{"formula": "interface of SrZrO₃ with Sr₀.₅Pb₀.₅ZrO₃ on a (001) Sr₀.₅Pb₀.₅ZrO₃ substrate", "xc": "a dielectric-dependent hybrid+SOC", "VBM of SrZrO₃ relative to Sr₀.₅Pb₀.₅ZrO₃ [eV]": -1.231, "calculated band gap Eg of SrZrO₃ [eV]": 5.921, "calculated band gap Eg of Sr₀.₅Pb₀.₅ZrO₃ [eV]": 4.310}